According to HSE06, Ca1 Ga3 in No. 221 has a density of states within about 0.2 eV of the Fermi level of 0.347 states/eV per atom and a mean Fermi velocity of 9.823 10⁵ m/s.